DFT results

Within GFN1-xTB (tight binding), AlGa5As5Sb (P3m1, No. 156) (remark: doubtful: the k-mesh, or the interpolation on it, may be too coarse) is found to have a longitudinal wave speed cL in a polycrystal of 4.139 km/s, a transverse elastic wave velocity in the polycrystal of 2.021 km/s and a Debye temperature ΘD from the average sound velocity of 232.8 K.